With r2SCAN+rVV10, we obtain for the reaction CH3* + H* → CH4(g) (recombinative desorption) at facing atoms of two dimer rows (Si-CH3 and Ge-H) on otherwise clean Si(001)-2×1 (2.36 nm² cell) (remark: a bare dimer is flat rather than buckled in some state; its k-points omit Γ, so the gap may be too wide) a calculated thin-slab Eg including surface states prior to reaction of 0.60 eV, a calculated band gap of the thin slab at the transition state (surface states included) of 0.50 eV and a calculated thin-slab band gap including surface states after the reaction and removal of any gaseous product of 0.59 eV.
With HSE06-D3(BJ)//r2SCAN+rVV10, we obtain for the etch step *Al + *NH2 + HF(g) → *Al-F + NH3(g) (HF turning NH2 into NH3; once the site has reacted with 1 HF) on AlN(10-10), with one F on each top Al and one H on each top N (0.93 nm² cell) a calculated Eg of the thin slab before reaction, surface states included of 5.97 eV, an E_HOMO (slab, before reaction, vs. vacuum) of -8.88 eV, a position of the slab's lowest empty level prior to reaction, with the vacuum level set to zero of -2.91 eV, a calculated thin-slab band gap including surface states after the reaction step and removal of any gaseous product of 6.04 eV, a vacuum-referenced energy of the slab's highest occupied state after reaction and desorption of any volatile product of -9.68 eV and a vacuum-referenced energy of the slab's lowest unoccupied state after reaction and desorption of any volatile product of -3.65 eV.
Calculations on the reaction O-H* + NbCl5 → O-NbCl4* + HCl (first ligand exchange) on hydroxylated m-HfO2(-111) slab carrying 2.3 terminal OH and 2.3 bridging OH groups per square nanometre (A_cell = 1.31 nm²) with HSE06-D3(BJ)//r2SCAN+rVV10 yield a calculated thin-slab Eg including surface states prior to reaction of 5.93 eV, a pre-reaction HOMO level of the slab relative to E_vac of -7.75 eV and a slab ε_LUMO referenced to the vacuum level (before reaction) of -1.82 eV.
With r2SCAN+rVV10, we obtain for the reaction OH* + N2H4 → NHNH2* + H2O (surface group's replacement) on α-Al2O3(0001) hydroxylated to 15.3 bridging OH/nm² (A_cell = 1.37 nm²) a calculated thin-slab Eg including surface states prior to reaction of 4.98 eV and a calculated band gap of the thin slab at the transition state (surface states included) of 4.00 eV.
Calculations on the etch step (*Si)2(*SiCl)SiCl + HCl(g) → (*Si)(*SiCl)SiCl2 + *SiH (HCl breaking the Si-Si back bond; doped with P; P in place of a subsurface Si, two bonds from the site) on dimerized Si(100)-(2×1) with one terminal Si-Cl bond per dimer atom (A_cell = 1.18 nm²) with HSE06-D3(BJ)//r2SCAN+rVV10 (remark: a state is metallic, and so sensitive to the k-mesh; its electronic state is in doubt; its k-points omit Γ, so the gap may be too wide) yield a calculated Eg of the thin slab before reaction, surface states included of 0.00 eV.
Calculations on the reaction O-ZrCl(OH)2* + H2O → O-Zr(OH)3* + HCl (co-reactant's ligand exchange; following O-H* + ZrCl4 → O-ZrCl3* + HCl and then O-ZrCl3* + H2O → O-ZrCl2(OH)* + HCl and then O-ZrCl2(OH)* + H2O → O-ZrCl(OH)2* + HCl; the grafted Zr is bonded to one O and one OH of the surface) on (101) surface of α-cristobalite SiO2 with 4.9 Q³ silanols per nm² (A_cell = 1.63 nm²) with HSE06-D3(BJ)//r2SCAN+rVV10 yield a calculated thin-slab Eg including surface states prior to reaction of 6.75 eV, a pre-reaction HOMO level of the slab relative to E_vac of -8.72 eV, a slab ε_LUMO referenced to the vacuum level (before reaction) of -1.98 eV, a calculated thin-slab band gap including surface states after the reaction and removal of any gaseous product of 7.47 eV, an E_HOMO − E_vac of the slab after the reaction step with any gaseous product removed of -8.60 eV and a vacuum-referenced LUMO level of the slab after the step and desorption of any gaseous product of -1.13 eV.